SevenNet-0 (machine-learned potential) run on (0001)-oriented rhombohedral InCu3O2 surface [R-3m, no. 166], 13.0 Å thin film finished: E_surf = 0.2 J/m2